{"formula": "V_O in a-InGaZnO4", "case": "mean value over samples", "xc": "HSE06 (relaxed in HSE06) + transition-state theory with r2SCAN prefactors", "remark": "a learned potential made the glass; not checked against measurements", "activation energy of the defect's diffusivity (charge +2, 100 to 400 °C) [eV]": 1.38}
{"formula": "wurtzite Al0.75Sc0.25N with 8.33% Zn and 8.33% Zr on the cation sublattice", "case": "0 GPa, Al28Sc12Zr4Zn4N48 quasirandom supercell, single configuration, one polar domain", "xc": "r2SCAN+rVV10", "remark": "this method missed its lab check", "piezoelectric constant d33 [pm/V]": 24.0, "piezoelectric constant d31 [pm/V]": -8.8, "piezoelectric constant d15 [pm/V]": -3.1, "piezoelectric constant d33,f of a clamped film (along c) [pm/V]": 12.61}
{"formula": "HfZrO4", "sg": "Cmmm", "case": "Fe on Hf's site, with the pure elements as reservoirs", "xc": "rev-vdW-DF2 with HSE06 band edges", "remark": "not checked against measurements", "formation energy with Fermi level in mid gap [eV]": 7.09, "most stable charge with Fermi level in mid gap [e]": -1}
{"formula": "gas-phase dissociation GeH2(thf) → GeH2 + THF", "case": "thf: tetrahydrofuran", "xc": "r2SCAN-D4//ωB97X-D3(BJ)", "remark": "not checked against measurements", "bond dissociation energy at 0 K [eV]": 0.84}
{"formula": "a-Ga2O3", "case": "O atom (bonded to 4 Ga; 2.24 Å from the defect) at an O vacancy holding one H (charge +1; as H on metal; the missing O was bonded to 3 Ga; nearest metals Ga at 1.8 Å, Ga at 1.9 Å, Ga at 2.4 Å, Ga at 3.3 Å and Ga at 3.6 Å)", "xc": "r2SCAN", "remark": "not checked against measurements; a learned potential made the glass; without the cell's charged background, about 0.2 eV higher per unit of positive charge; with the core hole its sign may differ", "initial-state O 1s binding-energy shift (relative to its element's mean in the defect-free film) [eV]": 0.43, "initial-state O 1s binding-energy shift (relative to the same atom without the defect) [eV]": 0.62}
{"formula": "cluster of 6 Ag atoms on a 4H-SiC(0001) surface whose top-layer Si atoms are each terminated by a single H", "case": "putative global minimum, unreacted with the surface", "xc": "rev-vdW-DF2", "remark": "the same calculation in r2SCAN+rVV10 missed its lab check; a larger cell may hold a lower, longer shape", "binding energy per atom against isolated adatoms (positive if bound) [eV]": 1.33, "energy to detach one atom as an isolated adatom [eV]": 2.17, "energy per atom relative to the bulk metal [eV]": 1.19, "binding energy per atom against free atoms (positive if bound) [eV]": 1.58, "energy to split into adsorbed clusters of 4 and 2 atoms [eV]": 1.80, "energy to split into adsorbed clusters of 3 and 3 atoms [eV]": 2.73}
{"formula": "gas-phase AlCl(NH2) fragmentation yielding AlCl and NH2", "xc": "ωB97M-V//ωB97X-D3(BJ)", "remark": "not checked against measurements", "bond dissociation energy at 0 K [eV]": 2.30}
{"formula": "the gas-phase ion-pair formation e⁻ + ZnMe(OiPr) → ZnMe⁻ + OiPr⁺ (rearranged) + e⁻", "xc": "PBE0-D3(BJ)//ωB97X-D3(BJ)", "remark": "not checked against measurements", "thermochemical threshold energy at 0 K [eV]": 8.52}
{"formula": "p(2×1)-O/Mo(110) (0.5 ML, threefold hollow)", "case": "surface O atom (bonded to 3 Mo, and to Mo of the adsorbate; level with the adsorbate-free surface's top heavy atom; one of 2 alike) beside reacted MoOCl4 (split into Cl3MoO (on Mo and O) and Cl (on Mo)), surface concentration Γ = 0.89 nm⁻²", "xc": "r2SCAN+rVV10", "remark": "other products may be lower", "shortest bond length O-Mo [Å]": 2.03, "longest bond length O-Mo [Å]": 2.15, "bond length O-Mo (to the adsorbate) [Å]": 2.35}
{"formula": "interstitial H in amorphous In-Ga oxide (In:Ga = 1:5)", "case": "charge -1, as a hydroxyl whose O is bonded to Ga at 1.86 Å, In at 2.32 Å, with the next O 1.79 Å from H", "xc": "r2SCAN", "remark": "a learned potential made the glass; this method's wavenumbers just missed their lab check", "harmonic O-H stretch wavenumber [cm-1]": 3245, "O-H bond length [Å]": 0.989, "Bader charge of H [e]": 0.62}
{"formula": "decomposition of surface-bound Al(CH3)Cl to surface-bound AlCl and CH3 on aluminum-terminated Al3Ta(110)", "xc": "harmonic transition-state theory on r2SCAN+rVV10//rev-vdW-DF2", "remark": "the same calculation in rev-vdW-DF2 missed its lab check on barriers; the saddle has no imaginary mode on a rigid slab", "log10 of the forward rate constant in s⁻¹ (200 °C)": 4.4, "log10 of the forward rate constant in s⁻¹ (300 °C)": 5.9, "log10 of the forward rate constant in s⁻¹ (400 °C)": 6.9, "log10 of the backward rate constant in s⁻¹ (300 °C, per site at unit coverages)": 12.8}
{"formula": "tetragonal (P42/nmc) Hf0.5Zr0.5O2 with Y on 3.12% of the cation sites, Ga on 3.12% of the cation sites and compensating vacancies on 1.56% of the O sites", "case": "stress-free, one quasi-random Hf15Zr15YGaO63 cell", "xc": "HSE06", "remark": "not checked against measurements; the tetragonal cell is distorted, and is tetragonal only on average", "mean optical permittivity": 4.51}
{"formula": "ferroelectric orthorhombic phase of HfO2 with 6.25% Ce on cation sites, the dopants filling neighbouring cation layers perpendicular to [010] one after another", "case": "stress-free Hf30Ce2O64 supercell, uniform polarization switching through the Pbcm phase, oxygen passing through the cation planes", "xc": "PBEsol", "remark": "not checked against measurements", "switching barrier [meV per formula unit]": 171.2, "energy of the reversed state relative to the start, with the dopants left in place [meV per formula unit]": -0.1, "spontaneous polarization (half the charge switched along c) [μC/cm²]": 69.0}
{"formula": "amorphous Al2O3 with 7.2 OH per 100 Å² of surface", "case": "reaction O-H* + MoOCl4 → O-MoOCl3* + HCl at a full inhibitor layer of bis(dimethylamino)dimethylsilane (bound by SiMe2(NMe2)2 + H* → SiC4H12N* + C2H7N; 1.8 per nm²), supercell area of 1.11 nm²", "xc": "optB88-vdW//r2SCAN+rVV10", "remark": "not checked against measurements; one patch of a glass that a learned potential made; the slab has a lower form", "reaction energy (from the separated reactants to the separated products) [eV]": -0.43}
{"formula": "amorphous In-Ga-Zn oxide (In:Ga:Zn = 2:1:1)", "case": "O atom (bonded to 1 In, 1 Ga and 1 Zn at 1.86 to 2.14 Å), defect-free, quenched sample 6", "xc": "HSE06 on r2SCAN geometries", "remark": "such values missed their lab check; a learned potential made the glass; the sign means little, as η is near 1", "quadrupole coupling C_Q of ¹⁷O [MHz]": 4.98}
{"formula": "Cu(Ru) Σ11 (113)/[1-10] symmetric tilt grain boundary, fcc Cu host with Ru at the boundary", "case": "areal solute density 1/0.85 nm⁻²", "xc": "RPBE", "remark": "only its sign in r2SCAN was checked against measurements", "Rice-Wang change in the work of separation per solute atom (negative if embrittling) (solute at its most stable site on either fracture surface) [eV]": -0.03}